Calculated properties

crystal, space group, case, method, density of states within about 0.2 eV of the Fermi level [states/eV per atom]
Al2C3Th2, "Pnnm, orthorhombic", "(010) slab, film thickness 17.3 Å", PBEsol, 0.246